Computed values

ωB97X-D3(BJ) predicts that gaseous SiF3(iPr-amd)⁻ (doublet, anion of: (N,N'-diisopropylacetamidinato)trifluorosilane) (remark: the ion is at best metastable) has a charge on the Si atom from Hirshfeld population analysis (HPA) of 0.47 e, a minimum Hirshfeld charge on a single F atom of -0.27 e, a highest q$_{Hirshfeld}$ among the F atoms of -0.25 e, a Hirshfeld charge on the N,N'-diisopropylacetamidinato ligand of -0.70 e, a Hirshfeld spin population on the Si atom of 0.04 and a Hirshfeld atomic spin population of each F of 0.00.